DFT results

WO3 [Pbcn], +3.6% uniaxial strain along [001] by PBEsol0 => calculated E_gap 3.5 eV [lab value: unstrained WO3 (P21/c): band gap 2.6 eV (bulk)]
monoclinic Be2Ge2P3As [C2] by HSE06 hybrid DFT => mean atomic volume 18 Å3/atom
monoclinic Hg2SO4 [P2/c], (001) biaxial strain, ε = -1.2% by DFT-LDA => calculated min. direct gap 2.556 eV
orthorhombic MgHg2SSe2 [Cmc21] by HSE12s => calculated E_gap 1.4 eV